Simulation summary

Compound	System	Functional	Remark	Interatomic distance from Ge averaged over its first nearest neighbors (1NN) [angstrom]	Ge off-centering distance [angstrom]	Average bond length of the replaced host atom before doping [angstrom]
GaSb (F-43m) with Ge on 1.56% of the Ga sites (2.7×10²⁰ cm⁻³)	periodic array of neutral dopants, at the undoped r2SCAN+rVV10 lattice, site symmetry -43m	r2SCAN	not checked against measurements	2.683	0.00	2.643